Calculated properties

| Formula | Space group | Case | Method | Remark | Result | experiment |
|---|---|---|---|---|---|---|
| MoCo₃ | #59 | (100) surface, thickness t = 8.0 Å | DFT-r2SCAN | doubtful | magnetization M 0.7 Bohr magnetons per atom | - |
| Rh₂Ga₂Ge | #164 | Si_Ga, sublattice concentration 1/12 | DFT-r2SCAN | - | DOS within ~0.4 eV of E_F 0.434 states/eV per atom | - |
| W2Mo8Cr | C2/m | (100) surface, 7.6 Å film | r²SCAN+rVV10 | - | work function Φ 4.3 eV | - |
| La₂Ni₂Ag | #127 | (101) surface, thickness t = 6.8 Å | DFT-HSE06 | doubtful: it includes the strain energy of another functional's geometry | E_surf 1.1 J m⁻² | - |
| La₆Ni₂In₂SbS₁₃ | #143 | - | DFT-PBEsol | not the ground state | maximum atom-resolved spin moment 1.116 μB | - |
| ordered AlSi₀.₅Ge₀.₅O₃ | #157 | - | SevenNet-l3i5 (machine-learned potential) | - | incompressibility 125 GPa | - |
| ScPd | - | thin (110)-oriented layer, roughly 9 Å in thickness, outermost Sc sites occupied by Zr | DFT-HSE06 | - | calculated band gap E_g 0.0 eV | - |
| ordered Cd₀.₂₅Zn₀.₇₅O | #6 | V_Cd× (site 1 of 2), 32-site supercell, all Δμ = 0 relative to the elemental phases | r²SCAN+D3(BJ) | doubtful: it includes the strain energy of another functional's geometry | defect formation enthalpy ΔH_f 5.2 eV | - |
| Ga2SSe2 | Cc | neutral Se vacancy (site 1 of 2), 30-atom cell | GW (G0W0@HSE06) | - | calculated widest band gap in the vicinity of the Fermi level 2.817 eV; calculated occupied-unoccupied gap 2.817 eV | - |
| kullerudite (NiSe₂) | - | - | DFT-r2SCAN | - | ΔH_f -0.3 eV/atom | NiSe2 (Pa-3): formation enthalpy -115.5 kJ/mol (298.15 K, direct reaction calorimetry) |
| InGaSe2 | P4/mmm | - | optB88-vdW | - | incompressibility 54 GPa | - |
| ErCoGa5 | P4/mmm | neutral Ga vacancy (12-fold site), 28-atom cell, from the pure elements | DFT-PBEsol | - | defect formation enthalpy ΔH_f 1.6 eV | - |
| Ni₅GaSe₈ | #119 | - | vdW-DF-cx | - | DOS within ~0.4 eV of E_F 0.635 states/eV per atom | - |
| ordered PtS₀.₆SeTe₀.₄ | #156 | O_S (site 3 of 3), sublattice concentration 1/9 | r²SCAN+D3(BJ) | - | substitution energy E_sub 0.8 eV | - |
| In3Ga3PAs5 | Pm | Sn substituting for In (next to 2 As and 2 P), 1 in 6 | DFT-HSE06 | - | calculated widest band gap in the vicinity of the Fermi level 0.473 eV; calculated occupied-unoccupied gap 0.000 eV | - |
| MnPtNi₄ | #10 | - | r²SCAN+rVV10 | - | DOS within ~0.4 eV of E_F 0.776 states/eV per atom; electron spin polarization in an energy window around E_F -50.87 %; maximum atom-resolved spin moment 3.778 μB | - |
| β-Nb₂C | #162 | La_Nb, x_La = 16.7% | MS0 | - | DOS within ~0.4 eV of E_F 0.601 states/eV per atom | - |
| Mn₃Fe₄ | #146 | Ni_Fe (site 2 of 2), sublattice concentration 1/20 | PET-OMat-S (machine-learned potential) | - | substitution energy E_sub 0.2 eV | - |
| AlSiP₃ | #62 | (001) surface, thickness t = 12.1 Å | DFT-HSE06 | - | calculated minimum direct energy gap 1.292 eV | - |
| Ni3AgSn2Sb | Cm | (010) surface, 4.1 Å film | DFT-HSE06 | doubtful: it includes the strain energy of another functional's geometry | E_surf 1.0 J m⁻² | - |
| In2Se5 | C2/m | - | SevenNet-l3i5+D3(BJ) (machine-learned potential) | - | average volume per atom 27 A^3/atom | - |
| YPd₂Ge₂ | #139 | (100) surface, thickness t = 8.4 Å | r²SCAN+SOC | - | work function Φ 4.3 eV | - |
| NbPd | #123 | (110) surface, thickness t = 5.9 Å | r²SCAN+rVV10 | doubtful: it includes the strain energy of another functional's geometry | E_surf 2.5 J m⁻² | - |
| Sc8C3O | R-3m | Zr substituting for Sc (next to 3 C), 1 in 16 | HISS | - | DOS within ~0.4 eV of E_F 0.452 states/eV per atom | - |